Simulation summary

compound & space group & system & theory & net magnetic moment [μB per atom] \\
\hline
FeRh & - & (110)-oriented slab, about 10 Å thick, with In for the outermost Fe & LDA & 1.28 \\
CdI2-type CoO2 & - & - & LDA (VWN) & 0.21 \\
Co4Fe3In & #47 & - & GGA-PBE & 1.79 \\
Cl4MnNa2(010) surface & #55 & 5.9 Å film & revPBE & 0.71 \\